{"formula": "C₃Nb₂Ta", "sg": "No. 12", "case": "gap: HSE06, wavelength: 343, period: 94, width: 28, height: 141", "xc": "Meep, on r²SCAN", "wire-grid extinction ratio (ER) at λ = 343 nm [dB]": 28.8, "WGP transmittance at 343 nm [%]": 66}